| crystal | space group | method | calculated VBM–CBM gap [eV] |
|---|---|---|---|
| FeSeCl7 | P1 | r²SCAN+rVV10 | 2.11 |
| Cu4NbS4Cl | C2 | HSE | 2.26 |